Calculations on Cr substituting for Bi in Ba2BiTaO6 (space group R-3) (1 in 4) with optB88-vdW yield a net spin magnetization integrated over the cell of 3 μB and a largest local spin magnetic moment μ_spin of 2.796 μB.
Calculations on a neutral Cd-on-Sb antisite in RaCdSbF (space group P4/nmm) (32-atom cell) with DFT-PBEsol (remark: doubtful: the moment doesn't fit the electron count, so bands are partly filled on this k-mesh) yield a net spin magnetization integrated over the cell of 0.504 μB and a largest local spin magnetic moment μ_spin of 0.075 μB.
Calculations on Ti_Ba in Ba2LaRuO6 (space group R-3, no. 148) (on 1 of 8 sublattice sites) with HLE16 (remark: not the ground state) yield a net spin magnetization integrated over the cell of 10.01 μB and a largest local spin magnetic moment μ_spin of 1.926 μB.
Calculations on Cu_Zn in ordered Mg0.25Cd0.25Zn0.5S (space group I-42m, no. 121) (on 1 of 8 sublattice sites) with DFT-PBEsol (remark: doubtful) yield a net spin magnetization integrated over the cell of 0.407 μB and a largest local spin magnetic moment μ_spin of 0.148 μB.
Calculations on neutral V_As (site 3 of 3) in Ga7P2As3Sb2 (space group P1, no. 1) (28-atom simulation cell) with DFT (LDA) (remark: doubtful) yield a net spin magnetization integrated over the cell of 0.250 μB and a largest local spin magnetic moment μ_spin of 0.053 μB.
With DFT-PBEsol, we obtain for Zn substituting for Al in Cs2Al2P2O9 (space group P-1) (1 in 4) a net spin magnetization integrated over the cell of 1 μB and a largest local spin magnetic moment μ_spin of 0.205 μB.
Calculations on neutral vanadium on the Zr site (site 2 of 2) in Hf3Zr4VN8 (space group R-3m, no. 166) (32-atom simulation cell) with HSE12 yield a net spin magnetization integrated over the cell of 6.639 μB and a largest local spin magnetic moment μ_spin of 2.262 μB.
Calculations on P_Se (site 3 of 7) in ordered GaTe0.125Se0.875 (space group P1, no. 1) (on 1 of 14 sublattice sites) with HSE06+D3(BJ) (remark: doubtful) yield a net spin magnetization integrated over the cell of 0.500 μB and a largest local spin magnetic moment μ_spin of 0.108 μB.
Calculations on Hg_Al (site 4 of 6) in Al6P3AsSb2 (space group P3m1, no. 156) (on 1 of 18 sublattice sites) with WC (remark: doubtful: the moment doesn't fit the electron count, so bands are partly filled on this k-mesh) yield a net spin magnetization integrated over the cell of 0.556 μB and a largest local spin magnetic moment μ_spin of 0.115 μB.
With DFT-HSE06, we obtain for B replacing Zn in beryllium zinc sulfide BeZnS2 (space group #122) (1 in 8) (remark: doubtful) a net spin magnetization integrated over the cell of 1 μB.
Calculations on neutral v_Se (site 4 of 4) in Mo3VSe8 (space group P-6m2, no. 187) (36-atom simulation cell) with DFT-HSE06 yield a net spin magnetization integrated over the cell of 3.041 μB and a largest local spin magnetic moment μ_spin of 1.271 μB.
Calculations on Li_Na in NaNiSO4F (space group C2/c, no. 15) (on 1 of 4 sublattice sites) with HLE16 (remark: not the ground state) yield a net spin magnetization integrated over the cell of 8.001 μB and a largest local spin magnetic moment μ_spin of 1.605 μB.
Calculations on neutral In_As in In3P2As (space group Pmm2, no. 25) (24-atom simulation cell) with DFT-PBEsol (remark: doubtful) yield a net spin magnetization integrated over the cell of 0.498 μB and a largest local spin magnetic moment μ_spin of 0.067 μB.
With AM05+U, we obtain for neutral Zn_Na in post-perovskite NaZnF3 (30-atom simulation cell) (remark: doubtful) a net spin magnetization integrated over the cell of 0.481 μB and a largest local spin magnetic moment μ_spin of 0.181 μB.
Calculations on neutral P_Al (site 1 of 6) in Al3NP2 (space group P3m1, no. 156) (48-atom simulation cell) with DFT-r2SCAN (remark: doubtful) yield a net spin magnetization integrated over the cell of 0.126 μB and a largest local spin magnetic moment μ_spin of 0.032 μB.
Calculations on neutral V_As in MgAs2O6 (space group P-31m, no. 162) (27-atom simulation cell) with DFT-PBEsol yield a net spin magnetization integrated over the cell of 5 μB and a largest local spin magnetic moment μ_spin of 0.563 μB.
With DFT-PBEsol, we obtain for neutral H_i in RbBe2F5 (space group C2, no. 5) (32-atom simulation cell) a net spin magnetization integrated over the cell of 1 μB and a largest local spin magnetic moment μ_spin of 0.781 μB.
With DFT-PBEsol, we obtain for neutral V_Al (4-fold site) in inverse spinel NiAl2O4 (space group Imma, no. 74) (28-atom simulation cell) a net spin magnetization integrated over the cell of 4.999 μB and a largest local spin magnetic moment μ_spin of 0.990 μB.
With DFT-r2SCAN, we obtain for neutral V_Ba in BaZnO2 (space group Cmcm, no. 63) (32-atom simulation cell) a net spin magnetization integrated over the cell of 2 μB and a largest local spin magnetic moment μ_spin of 0.189 μB.
Calculations on Zr_La in LaNi2O4 (space group C2/c, no. 15) (on 1 of 4 sublattice sites) with r²SCAN+rVV10 yield a net spin magnetization integrated over the cell of 3 μB and a largest local spin magnetic moment μ_spin of 0.418 μB.
With HISS, we obtain for neutral V_W (next to 3 S and 3 Se) in ordered W0.4Mo0.6S1.2Se0.8 (space group Cm, no. 8) (30-atom simulation cell) (remark: doubtful) a net spin magnetization integrated over the cell of 0.000 μB.
With r²SCAN+D4, we obtain for neutral V_In in ordered In0.5Ga1.5NAs (space group P3m1, no. 156) (32-atom simulation cell) (remark: doubtful: the moment doesn't fit the electron count, so bands are partly filled on this k-mesh) a net spin magnetization integrated over the cell of 0.667 μB and a largest local spin magnetic moment μ_spin of 0.114 μB.
With DFT (LDA), we obtain for a neutral Mn vacancy in Mg3MnN3 (space group Cmcm) (28-atom cell) a net spin magnetization integrated over the cell of 1 μB and a largest local spin magnetic moment μ_spin of 0.830 μB.
With DFT-PBEsol, we obtain for Ge_Bi in a sheet of SrBiSe2F (on 1 of 4 sublattice sites) (remark: doubtful) a net spin magnetization integrated over the cell of 0.110 μB and a largest local spin magnetic moment μ_spin of 0.021 μB.